Simulation summary

Q: What does r²SCAN with semicore states give for an O atom (bonded to 1 In and 2 Ga at 1.81 to 2.15 Å) in InGaZnO4 (amorphous, low density, 5.53 g/cm³) (defect-free, melt-quenched sample 7) (remark: such values missed their lab check; a learned potential made the glass)?
A: The C_Q(¹⁷O) is 5.49 MHz.